Calculated properties

Calculations on fcc Ir(100) under a thin melt-quenched TiN layer (layer of 44 atoms per nm², mean of 2 samples, 118 Å² surface cell) with r²SCAN (remark: a learned potential made the layer) yield an average interfacial Ir-N bond length (added atoms to substrate) of 2.08 Å and an average interfacial Ir-Ti bond length (added atoms to substrate) of 2.85 Å.